Simulation summary

crystal	space group	theory	lattice constant a [Å]	lattice parameter b [Å]	lattice parameter c [Å]	density [g/cm3]	mean NN distance [Å]	mean Bi–neighbor distance (6 nearest neighbors) [Å]
La4NP2Bi	#63	PBEsol	4.181	14.64	14.61	6.243	2.686	3.446